When Mg2 Ni2 Zn1 in Immm, no. 71 is calculated with r2SCAN meta-GGA, the unscreened intraband plasma energy is 5.67 eV, the lowest principal unscreened plasma frequency is 5.00 eV, the lowest plasmon excitation energy is 11.86 eV, the plasmonic FOM (−Re ε/Im ε) at 633 nm is 0.39, the total solar absorptance of an opaque surface is 36 % and the visible light transmittance of a 10 nm film is 28 %.
We ran r2SCAN meta-GGA on Hf1 Ni6 Si4 in P-6m2, no. 187 and found that its unscreened intraband plasma energy is 3.14 eV, its lowest principal unscreened plasma frequency is 2.86 eV, its lowest plasmon excitation energy is 19.54 eV, its total solar absorptance of an opaque surface is 48 %, its visible light transmittance of a 10 nm film is 27 % and its bandwidth of hyperbolic dispersion is 0.00 eV.
We ran r2SCAN meta-GGA on Al1 Au2 Ba2 in C2/m, no. 12 and found that its unscreened intraband plasma energy is 2.54 eV, its lowest principal unscreened plasma frequency is 1.62 eV, its lowest plasmon excitation energy is 8.06 eV, its plasmonic FOM (−Re ε/Im ε) at 633 nm is 0.39, its total solar absorptance of an opaque surface is 43 % and its visible light transmittance of a 10 nm film is 37 %.
When Cu1 Rh2 Ta1 in Fm-3m, no. 225 is calculated with r2SCAN meta-GGA, the unscreened intraband plasma energy is 3.57 eV, the lowest plasmon excitation energy is 14.34 eV, the total solar absorptance of an opaque surface is 43 %, the visible light transmittance of a 10 nm film is 23 % and the absorptive part ε_2 of the interband dielectric function averaged from 800 to 2500 nm is 43.
We ran r2SCAN meta-GGA on Bi1 Ga1 Mg14 in P-6m2, no. 187 and found that its unscreened intraband plasma energy is 4.75 eV, its lowest principal unscreened plasma frequency is 4.57 eV, its lowest plasmon excitation energy is 11.40 eV, its plasmonic FOM (−Re ε/Im ε) at 633 nm is 1.7, its total solar absorptance of an opaque surface is 16 % and its visible light transmittance of a 10 nm film is 18 %.
When Fe2ZnC in R3m is calculated with r2SCAN meta-GGA, the unscreened intraband plasma energy is 4.11 eV, the lowest principal unscreened plasma frequency is 3.81 eV, the lowest plasmon excitation energy is 13.80 eV, the plasmonic FOM (−Re ε/Im ε) at 633 nm is 0.00, the total solar absorptance of an opaque surface is 47 % and the visible light transmittance of a 10 nm film is 25 %.
We ran r2SCAN meta-GGA on Ir1 O1 Y3 in Cmcm, no. 63 and found that its unscreened intraband plasma energy is 2.40 eV, its lowest principal unscreened plasma frequency is 1.35 eV, its lowest plasmon excitation energy is 5.71 eV, its total solar absorptance of an opaque surface is 51 %, its visible light transmittance of a 10 nm film is 38 % and its bandwidth of hyperbolic dispersion is 0.00 eV.
When B4 Mo3 Ti3 in Amm2, no. 38 is calculated with r2SCAN meta-GGA, the unscreened intraband plasma energy is 3.86 eV, the lowest principal unscreened plasma frequency is 2.98 eV, the lowest plasmon excitation energy is 22.70 eV, the total solar absorptance of an opaque surface is 44 %, the visible light transmittance of a 10 nm film is 17 % and the bandwidth of hyperbolic dispersion is 0.00 eV.
We ran r2SCAN meta-GGA on Al3 Cr1 Zr2 in P6_3/mmc, no. 194 and found that its unscreened intraband plasma energy is 2.75 eV, its lowest principal unscreened plasma frequency is 2.31 eV, its lowest plasmon excitation energy is 16.51 eV, its plasmonic FOM (−Re ε/Im ε) at 633 nm is 0.01, its total solar absorptance of an opaque surface is 46 % and its visible light transmittance of a 10 nm film is 23 %.
When Ag2 Au3 Ba8 in Cmmm, no. 65 is calculated with r2SCAN meta-GGA, the unscreened intraband plasma energy is 2.16 eV, the lowest plasmon excitation energy is 2.63 eV, the width of the transparency window above the plasmon is 0.00 eV, the plasmonic FOM (−Re ε/Im ε) at 633 nm is 1.1, the total solar absorptance of an opaque surface is 44 % and the visible light transmittance of a 10 nm film is 65 %.
When Al2 Ir2 Sr1 in I4/mmm, no. 139 is calculated with r2SCAN meta-GGA, the unscreened intraband plasma energy is 4.47 eV, the lowest principal unscreened plasma frequency is 3.84 eV, the lowest plasmon excitation energy is 15.65 eV, the total solar absorptance of an opaque surface is 41 %, the visible light transmittance of a 10 nm film is 19 % and the bandwidth of hyperbolic dispersion is 0.00 eV.
When La2 Mg1 Rh2 in Immm, no. 71 is calculated with r2SCAN meta-GGA, the unscreened intraband plasma energy is 3.79 eV, the lowest principal unscreened plasma frequency is 3.61 eV, the lowest plasmon excitation energy is 9.45 eV, the total solar absorptance of an opaque surface is 46 %, the visible light transmittance of a 10 nm film is 27 % and the bandwidth of hyperbolic dispersion is 0.00 eV.
When Mg1 Sc5 Zn6 in Immm, no. 71 is calculated with r2SCAN meta-GGA, the unscreened intraband plasma energy is 3.56 eV, the lowest principal unscreened plasma frequency is 3.05 eV, the lowest plasmon excitation energy is 13.40 eV, the total solar absorptance of an opaque surface is 45 %, the visible light transmittance of a 10 nm film is 28 % and the bandwidth of hyperbolic dispersion is 0.00 eV.
When Ir2 Nb1 W1 in P4/mmm, no. 123 is calculated with r2SCAN meta-GGA, the unscreened intraband plasma energy is 7.67 eV, the lowest principal unscreened plasma frequency is 7.45 eV, the lowest plasmon excitation energy is 13.87 eV, the total solar absorptance of an opaque surface is 37 %, the visible light transmittance of a 10 nm film is 14 % and the bandwidth of hyperbolic dispersion is 0.00 eV.
We ran r²SCAN+rVV10 on ordered Sr0.5Ca0.5SnAs in P4mm, no. 99 and found that its unscreened intraband plasma energy is 4.18 eV, its lowest principal unscreened plasma frequency is 1.96 eV, its lowest plasmon excitation energy is 13.68 eV, its total solar absorptance of an opaque surface is 54 %, its visible light transmittance of a 10 nm film is 41 % and its bandwidth of hyperbolic dispersion is 0.39 eV.
We ran r2SCAN meta-GGA on Ag1 Mn1 Zn6 in P4/mmm, no. 123 and found that its unscreened intraband plasma energy is 7.15 eV, its lowest principal unscreened plasma frequency is 6.79 eV, its lowest plasmon excitation energy is 12.74 eV, its plasmonic FOM (−Re ε/Im ε) at 633 nm is 0.59, its total solar absorptance of an opaque surface is 29 % and its visible light transmittance of a 10 nm film is 19 %.
We ran r2SCAN meta-GGA on Cu2 Pd1 Zn6 in P-62m, no. 189 and found that its unscreened intraband plasma energy is 7.42 eV, its lowest principal unscreened plasma frequency is 6.42 eV, its lowest plasmon excitation energy is 12.44 eV, its plasmonic FOM (−Re ε/Im ε) at 633 nm is 1.1, its total solar absorptance of an opaque surface is 24 % and its visible light transmittance of a 10 nm film is 29 %.
When WPt5Zn4 in P4/mmm is calculated with r2SCAN meta-GGA, the unscreened intraband plasma energy is 5.67 eV, the lowest principal unscreened plasma frequency is 4.88 eV, the plasmonic FOM (−Re ε/Im ε) at 633 nm is 0.38, the total solar absorptance of an opaque surface is 34 %, the visible light transmittance of a 10 nm film is 24 % and the bandwidth of hyperbolic dispersion is 0.00 eV.
We ran r2SCAN meta-GGA on Co1 Si1 V6 in Pm-3, no. 200 and found that its unscreened intraband plasma energy is 2.56 eV, its lowest principal unscreened plasma frequency is 2.44 eV, its lowest plasmon excitation energy is 19.65 eV, its plasmonic FOM (−Re ε/Im ε) at 633 nm is 0.30, its total solar absorptance of an opaque surface is 33 % and its visible light transmittance of a 10 nm film is 14 %.
When As1 Se2 Y3 in P-3m1, no. 164 is calculated with r2SCAN meta-GGA, the unscreened intraband plasma energy is 5.43 eV, the lowest principal unscreened plasma frequency is 5.35 eV, the lowest plasmon excitation energy is 1.95 eV, the width of the transparency window above the plasmon is 0.16 eV, the total solar absorptance of an opaque surface is 44 % and the visible light transmittance of a 10 nm film is 82 %.
We ran r2SCAN meta-GGA on Ce1 Ni5 in P6/mmm, no. 191 and found that its unscreened intraband plasma energy is 3.46 eV, its lowest principal unscreened plasma frequency is 3.13 eV, its lowest plasmon excitation energy is 8.88 eV, its plasmonic FOM (−Re ε/Im ε) at 633 nm is 0.27, its total solar absorptance of an opaque surface is 34 % and its visible light transmittance of a 10 nm film is 18 %.
We ran r2SCAN meta-GGA on Ni4 Si3 Y2 Zn1 in P-4m2, no. 115 and found that its unscreened intraband plasma energy is 4.45 eV, its lowest principal unscreened plasma frequency is 3.68 eV, its lowest plasmon excitation energy is 16.63 eV, its plasmonic FOM (−Re ε/Im ε) at 633 nm is 0.20, its total solar absorptance of an opaque surface is 40 % and its visible light transmittance of a 10 nm film is 35 %.
When Ga2 In1 Y1 in P4/mmm, no. 123 is calculated with r2SCAN meta-GGA, the unscreened intraband plasma energy is 6.53 eV, the lowest principal unscreened plasma frequency is 6.20 eV, the lowest plasmon excitation energy is 13.44 eV, the plasmonic FOM (−Re ε/Im ε) at 633 nm is 0.51, the total solar absorptance of an opaque surface is 28 % and the visible light transmittance of a 10 nm film is 15 %.
We ran r2SCAN meta-GGA on ordered BaMg2Sn0.5Ge1.5 in P-4m2, no. 115 and found that its unscreened intraband plasma energy is 4.22 eV, its lowest principal unscreened plasma frequency is 0.46 eV, its lowest plasmon excitation energy is 11.70 eV, its total solar absorptance of an opaque surface is 50 %, its visible light transmittance of a 10 nm film is 27 % and its bandwidth of hyperbolic dispersion is 0.97 eV.